{"formula": "amorphous InGaZnO4 of low density (4.75 g/cm³)", "case": "O atom (bonded to 2 In and 1 Ga; to 3 In and 1 Ga without the defect; 2.69 Å from the defect) at an O vacancy holding two H (charge 0; as two H on metals; the missing O was bonded to 2 In and 1 Ga; nearest metals Ga at 1.9 Å, In at 2.3 Å, In at 2.3 Å, In at 3.5 Å and Zn at 4.0 Å)", "xc": "HSE06 on r2SCAN geometries", "remark": "such values missed their lab check; a learned potential made the glass", "quadrupole coupling C_Q of ¹⁷O [MHz]": 4.58}
{"formula": "amorphous mixed oxide of indium, gallium and zinc in the atomic proportions 2:1:1", "case": "O atom (bonded to 3 In and 1 Ga at 1.82 to 2.35 Å), defect-free, quenched sample 4", "xc": "r2SCAN with semicore states", "remark": "such values missed their lab check; a learned potential made the glass", "quadrupole coupling C_Q of ¹⁷O [MHz]": -3.41}
{"formula": "amorphous In-Zn-O with In:Zn = 1:5", "case": "O atom (bonded to 1 In and 3 Zn; 3.80 Å from the defect) at an O vacancy holding two H (charge 0; as two H on metals; the missing O was bonded to 3 In; nearest metals In at 2.0 Å, In at 2.3 Å, In at 2.8 Å, Zn at 3.5 Å and Zn at 3.6 Å)", "xc": "HSE06 on r2SCAN geometries", "remark": "such values missed their lab check; a learned potential made the glass", "quadrupole coupling C_Q of ¹⁷O [MHz]": -2.33}
{"formula": "amorphous mixed oxide of indium, gallium and zinc in the atomic proportions 1:3:2", "case": "O atom (bonded to 2 Ga and 1 Zn at 1.82 to 1.92 Å), defect-free, quenched sample 5", "xc": "r2SCAN with semicore states", "remark": "such values missed their lab check; a learned potential made the glass", "quadrupole coupling C_Q of ¹⁷O [MHz]": 4.68}
{"formula": "amorphous In-Ga-Zn oxide (In:Ga:Zn = 3:1:2)", "case": "O atom (bonded to 3 In and 1 Zn; 2.16 Å from the defect) at interstitial H (charge +1; as a hydroxyl; nearest metals Zn at 2.3 Å, Zn at 2.5 Å, Zn at 2.5 Å, In at 2.6 Å and In at 2.7 Å)", "xc": "LAK on r2SCAN geometries", "remark": "such values missed their lab check; a learned potential made the glass; the sign means little, as η is near 1", "quadrupole coupling C_Q of ¹⁷O [MHz]": -2.54}
{"formula": "amorphous-phase In2O3", "case": "O atom (bonded to 3 In at 2.04 to 2.10 Å) (the highest in coupling of 3 such), defect-free, quenched sample 1", "xc": "LAK on r2SCAN geometries", "remark": "such values missed their lab check; a learned potential made the glass", "quadrupole coupling C_Q of ¹⁷O [MHz]": 4.58}
{"formula": "amorphous mixed oxide of indium, gallium and zinc in the atomic proportions 2:3:1", "case": "O atom (bonded to 1 In and 2 Ga at 1.79 to 2.14 Å), defect-free, quenched sample 2", "xc": "HSE06 on r2SCAN geometries", "remark": "such values missed their lab check; a learned potential made the glass", "quadrupole coupling C_Q of ¹⁷O [MHz]": 5.78}
{"formula": "amorphous mixed oxide of indium, gallium and zinc in the atomic proportions 4:2:3", "case": "O atom (bonded to 2 In, 1 Ga and 1 Zn; 3.32 Å from the defect) at interstitial H (charge -1; as a hydroxyl; nearest metals In at 2.3 Å, Zn at 2.5 Å, In at 2.6 Å, Zn at 2.8 Å and In at 2.9 Å)", "xc": "r2SCAN meta-GGA", "remark": "such values missed their lab check; a learned potential made the glass; metals trap two of the electrons, and in HSE06 such forms are almost never as stable as charge +1; includes a lasting rearrangement of the glass", "quadrupole coupling C_Q of ¹⁷O [MHz]": -2.05, "field-gradient asymmetry η": 0.89}
{"formula": "amorphous Ga-Zn-O with Ga:Zn = 5:1", "case": "O atom (bonded to 3 Ga at 1.84 to 2.05 Å), defect-free, quenched sample 1", "xc": "LAK on r2SCAN geometries", "remark": "such values missed their lab check; a learned potential made the glass", "quadrupole coupling C_Q of ¹⁷O [MHz]": 6.31}
{"formula": "amorphous mixed oxide of indium, gallium and zinc in the atomic proportions 1:1:2", "case": "O atom (bonded to 2 Ga and 2 Zn at 1.89 to 2.09 Å), defect-free, quenched sample 6", "xc": "r2SCAN with semicore states", "remark": "such values missed their lab check; a learned potential made the glass", "quadrupole coupling C_Q of ¹⁷O [MHz]": 2.17}
{"formula": "amorphous In-Ga-Zn oxide (In:Ga:Zn = 1:1:4)", "case": "O atom (bonded to 2 Ga and 1 Zn; 2.81 Å from the defect) at interstitial H (charge -1; as H on metal; nearest metals Ga at 1.5 Å, In at 2.3 Å, Zn at 2.5 Å, Zn at 2.5 Å and Zn at 3.1 Å)", "xc": "LAK on r2SCAN geometries", "remark": "such values missed their lab check; a learned potential made the glass; usually not the lowest form at this charge; includes a lasting rearrangement of the glass", "quadrupole coupling C_Q of ¹⁷O [MHz]": 4.68}
{"formula": "amorphous In-Ga-Zn oxide (In:Ga:Zn = 4:1:1)", "case": "O atom (bonded to 4 In; 3.24 Å from the defect) at an O vacancy holding two H (charge +2; as one H on metal and a hydroxyl; the missing O was bonded to 4 In; nearest metals In at 2.1 Å, In at 2.2 Å, In at 2.3 Å, In at 2.7 Å and In at 3.6 Å)", "xc": "HSE06 on r2SCAN geometries", "remark": "such values missed their lab check; a learned potential made the glass; includes a lasting rearrangement of the glass", "quadrupole coupling C_Q of ¹⁷O [MHz]": 2.98}